With r2SCAN, we obtain for an O atom (bonded to 1 In, 1 Ga and 1 Zn; 2.74 Å from the defect) at interstitial H (charge +1; as a hydroxyl; nearest metals In at 2.6 Å, Zn at 2.6 Å, In at 2.6 Å, Ga at 2.7 Å and Zn at 2.9 Å) in InGaZnO4 (amorphous, quench rate = 3 K/ps) (remark: such values missed their lab check; a learned potential made the glass; includes a lasting rearrangement of the glass) a C_Q(¹⁷O) of 4.98 MHz and an asymmetry parameter of the nuclear quadrupole interaction of 0.59.